Task: estimate the PW6B95-D3(BJ)//ωB97X-D3(BJ) result for a ligand-exchange intermediate for Sc(CH3)Br2(g) + Al(CH3)3(g) → Sc(CH3)2Br(g) + Al(CH3)2Br(g) (singlet, with both the old and the new bonds) (remark: not checked against measurements).
Answer: enthalpy at 298 K relative to the separated reactants -139.6 kJ/mol